- Cu2O(100) with 5.6 bridging OH per nm² (a model of copper's native oxide), bis(acetylacetonato)dioxomolybdenum adsorbed, 1.43 nm² cell: r2SCAN+rVV10 (remark: crowded by its periodic images) shortest O–Cu distance between the molecule and the surface (O in the molecule, Cu in the surface) 2.10 Å, shortest O–H distance between the molecule and the surface (O in the molecule, H in the surface) 1.92 Å, maximum Mo-O bond strain in the molecule on adsorption 6 %, Bader net charge of the adsorbate -0.46 e
- Cu (111), bare, RuO4 adsorbed on a full inhibitor layer of butyl(dimethylamino)dimethylsilane (bound by SiMe2(nBu)(NMe2) → SiC8H20N* + ½ H2; 1.3 per nm²), less one molecule per cell,, in-plane cell area 1.48 nm²: r2SCAN+rVV10 (remark: a better pose may have been missed) shortest O–Cu distance between the molecule and the surface (O in the molecule, Cu in the surface) 1.97 Å, z(Ru, precursor) − z(top heavy atom, undisturbed layer) -2.2 Å, Bader net charge of the adsorbate -2.07 e